Q: What does DFT-r2SCAN give for tetragonal magnesium indium gallium telluride (MgInGaTe4) [I-4, No. 82]?
A: The κ_lat along the a axis at 300 K from the phonon Boltzmann equation in r2SCAN is 3.53 W/m-K, the b-axis κ_l at T = 300 K obtained by solving the BTE with the r²SCAN functional is 3.53 W/m-K, the κ_ph ∥ c (300 K, BTE, r2SCAN) is 3.91 W/m-K, the κ-weighted median phonon MFP (r2SCAN, BTE, 300 K) is 80.5 nm, the isotropic average of the lattice thermal conductivity tensor at 300 K without isotopic disorder (phonon Boltzmann equation, r2SCAN meta-GGA) is 3.72 W/m-K and the τ_4ph⁻¹/τ_tot⁻¹ for heat-carrying modes (r2SCAN-BTE, T = 300 K) is 9.0 %.

Task: estimate the r²SCAN+rVV10 result for orthorhombic GeO4Ti [Cmmm, No. 65].
Answer: formation energy -2.63 eV/atom